Computed values

When Cd replacing Mg (site 1 of 2) in MgHgS2 (P1, no. 1) (site fraction 1/8) is calculated with r2SCAN meta-GGA, the a is 4.121 Å, the unit cell dimension b is 7.069 Å, the c is 7.119 Å, the average distance from the dopant site to its 4 nearest neighbors is 2.540 Å and the volume change per atom is 0.752 %.